Computed values

Task: estimate the PBEsol on HSE06 geometries result for the complex formed by a H interstitial defect and a vacant Zn site in wurtzite ZnO (P6<sub>3</sub>mc) (charge +1, spin 1, about Cs symmetry, nucleus: Zn with 4 O at 1.94 to 2.02 Å, 2.02 Å from the atom with the most spin, mean of 2 alike).
Answer: eQV_zz/h (⁶⁷Zn) 9.10 MHz and atomic spin population (Voronoi partitioning) 0.019 electrons